| formula | symmetry | method | remark | E_f [eV atom⁻¹] |
|---|---|---|---|---|
| β-BaZn2As2 | I4/mmm | DFT-PBEsol | - | -0.66 |
| cobalt nickel silicide Co2NiSi6 | I4/mmm | DFT-PBEsol | doubtful: it includes the strain energy of another functional's geometry | -0.54 |